{"compound": "Sc3Sn7", "space_group": "Cmmm", "method": "r2SCAN", "average Bader volume per Sc atom [Å^3]": 13.1, "average Bader volume per Sn atom [Å^3]": 28.3}
{"compound": "cubic CuNiCr₄Se₈", "space_group": "No. 216", "method": "r2SCAN", "average Bader volume per Cu atom [Å^3]": 14.8, "average Bader volume per Ni atom [Å^3]": 14.3, "average Bader volume per Cr atom [Å^3]": 10.5, "average Bader volume per Se atom [Å^3]": 25.9}
{"compound": "orthorhombic Sr₃BCNCl₂", "space_group": "No. 62", "method": "r2SCAN", "average Bader volume per Sr atom [Å^3]": 18.8, "average Bader volume per B atom [Å^3]": 5.5, "average Bader volume per C atom [Å^3]": 25.2, "average Bader volume per N atom [Å^3]": 23.3, "average Bader volume per Cl atom [Å^3]": 31.6}
{"compound": "triclinic Ca₃V₁₀O₂₅", "space_group": "No. 1", "method": "r2SCAN+U", "average Bader volume per Ca atom [Å^3]": 13.1, "average Bader volume per V atom [Å^3]": 6.9, "average Bader volume per O atom [Å^3]": 14.3}
{"compound": "monoclinic MgCl₂·2H₂O", "space_group": "No. 12", "method": "r2SCAN+rVV10", "average Bader volume per Mg atom [Å^3]": 5.1, "average Bader volume per O atom [Å^3]": 17.8, "average Bader volume per H atom [Å^3]": 2.0, "average Bader volume per Cl atom [Å^3]": 30.3}
{"compound": "orthorhombic Sc₂Pt₄GaAl", "space_group": "No. 38", "method": "r2SCAN", "average Bader volume per Sc atom [Å^3]": 10.1, "average Bader volume per Pt atom [Å^3]": 23.3, "average Bader volume per Ga atom [Å^3]": 12.5, "average Bader volume per Al atom [Å^3]": 5.9}
{"compound": "rhombohedral Na₂TlSbF₆", "space_group": "No. 146", "method": "r2SCAN", "average Bader volume per Na atom [Å^3]": 8.5, "average Bader volume per Tl atom [Å^3]": 30.3, "average Bader volume per Sb atom [Å^3]": 20.8, "average Bader volume per F atom [Å^3]": 15.9}
{"compound": "hexagonal Ti₆FeSb₂", "space_group": "No. 189", "method": "r2SCAN", "average Bader volume per Ti atom [Å^3]": 12.7, "average Bader volume per Fe atom [Å^3]": 22.4, "average Bader volume per Sb atom [Å^3]": 29.1}
{"compound": "tetragonal BaAg₂BiSb", "space_group": "No. 129", "method": "r2SCAN+rVV10", "average Bader volume per Ba atom [Å^3]": 28.3, "average Bader volume per Ag atom [Å^3]": 23.2, "average Bader volume per Bi atom [Å^3]": 32.4, "average Bader volume per Sb atom [Å^3]": 31.6}
{"compound": "triclinic KLi₃SiS₄", "space_group": "No. 2", "method": "r2SCAN", "average Bader volume per K atom [Å^3]": 21.6, "average Bader volume per Li atom [Å^3]": 3.7, "average Bader volume per Si atom [Å^3]": 5.7, "average Bader volume per S atom [Å^3]": 37.0}
{"compound": "cubic Hg₃Tl", "space_group": "No. 221", "method": "r2SCAN", "average Bader volume per Hg atom [Å^3]": 27.6, "average Bader volume per Tl atom [Å^3]": 26.5}
{"compound": "KLiAl2Cl8", "space_group": "R-3", "method": "r2SCAN+rVV10", "average Bader volume per K atom [Å^3]": 23.4, "average Bader volume per Li atom [Å^3]": 3.8, "average Bader volume per Al atom [Å^3]": 4.5, "average Bader volume per Cl atom [Å^3]": 32.1}